Compound, Symmetry, Method, Remark, Net moment [μB/atom]
LiAg7Ga8O16, "P1, #1", r2SCANh, -, 0.00
NdZn, "Pm-3m, #221", DFT-r2SCAN, 4f moments left out, 0.00